DFT results

With r2SCAN+U with independent particles and r2SCAN+U's gap, we obtain for triclinic K2Cu3Ge5O14 (P-1) an ε∞ (IPA) of 3.42 and an absorption coefficient at 589 nm of 0.00 per μm.

With Boltzmann equation in r2SCAN, with Zn's mass set to 200.6, we obtain for Zn3BeSe4 (P-43m) (temperature: 300, mass of: Zn, mass: 200.6) a share of κ_lat due to interband phonon tunnelling at 300 K (r2SCAN, Boltzmann equation, mass substitution on one element) of 1.16 %, a four-phonon contribution to the total scattering rate of heat-carrying phonons at 300 K with one element's mass modified (BTE, r2SCAN) of 10.7 %, a mean free path Λ50 at which the normalized cumulative κ_lat reaches 0.5 (r²SCAN BTE, one element's mass modified, T = 300 K) of 169.4 nm, an a-axis lattice thermal conductivity κ_lat at 300 K with mass substitution on one element (r2SCAN, phonon BTE) of 8.02 W/m-K, a b-axis lattice thermal conductivity at 300 K (BTE, r2SCAN) with the atomic mass of one element changed of 8.02 W/m-K and a κph ∥ c (300 K, phonon BTE, DFT-r2SCAN, modified mass for one element) of 8.02 W/m-K.

With anisotropic Eliashberg theory in r2SCAN, we obtain for Zr3Ta2C5 (R-3m) a superconducting transition temperature from anisotropic Eliashberg theory with the r2SCAN functional of 3.7 K.

Calculations on cubic Sc3CBi (Pm-3m) with r2SCAN, quasi-harmonic to first order yield a r²SCAN orientation-averaged coefficient of linear thermal expansion at 300 K of 10.41 ppm/K, a mean linear CTE (300–1000 K, r2SCAN) of 11.5 ppm/K, an average Grüneisen parameter at 300 K (r2SCAN) of 1.55 and a thermal pressure coefficient αK_T at 300 K calculated with r²SCAN of 3.03 MPa/K.